DFT results

Formula; System; Functional; Remark; Initial-state O 1s binding-energy shift (relative to its element's mean in the defect-free film) [eV]; Initial-state O 1s binding-energy shift (relative to the same atom without the defect) [eV]
amorphous InGaZnO4 of low density (4.75 g/cm³); "O atom (bonded to 1 Ga and 2 Zn; 3.73 Å from the defect) at interstitial H (charge -1; as a hydroxyl; nearest metals Ga at 2.4 Å, Ga at 2.5 Å, Zn at 2.5 Å, Zn at 3.2 Å and In at 3.4 Å)"; r2SCAN meta-GGA; "not checked against measurements; a learned potential made the glass; metals trap two of the electrons, and in HSE06 such forms are almost never as stable as charge +1; includes a lasting rearrangement of the glass; without the cell's charged background, about 0.2 eV higher per unit of positive charge; with the core hole its sign may differ"; 0.14; 0.12
amorphous In-Ga-Zn oxide (In:Ga:Zn = 1:1:2); "O atom (bonded to 1 Ga and 2 Zn; 2.77 Å from the defect) at an O vacancy (charge 0; the missing O was bonded to 1 In and 3 Zn; nearest metals In at 1.6 Å, Zn at 1.8 Å, Zn at 2.3 Å, Zn at 2.4 Å and Ga at 3.6 Å)"; r2SCAN meta-GGA; "not checked against measurements; a learned potential made the glass; with the core hole its sign may differ"; -0.16; 0.19
In-Ga-Zn oxide (amorphous, 3:1:2 metal atomic ratio); "O atom (bonded to 3 In and 1 Zn; 2.66 Å from the defect) at an O vacancy (charge +2; the missing O was bonded to 3 In and 1 Ga; nearest metals Ga at 2.2 Å, In at 2.3 Å, In at 2.4 Å, In at 2.5 Å and Zn at 3.2 Å)"; r2SCAN meta-GGA; "not checked against measurements; a learned potential made the glass; without the cell's charged background, about 0.2 eV higher per unit of positive charge; with the core hole its sign may differ"; 0.49; 0.52
In-Ga-Zn oxide (amorphous, 1:3:2 metal atomic ratio); "O atom (bonded to 2 Ga and 1 Zn; 2.57 Å from the defect) at an O vacancy holding one H (charge +1; as H on metal; the missing O was bonded to 2 In, 1 Ga and 1 Zn; nearest metals Ga at 1.7 Å, In at 2.1 Å, In at 2.6 Å, Zn at 2.6 Å and Ga at 3.7 Å)"; r2SCAN meta-GGA; "not checked against measurements; a learned potential made the glass; without the cell's charged background, about 0.2 eV higher per unit of positive charge; with the core hole its sign may differ"; -0.11; 0.28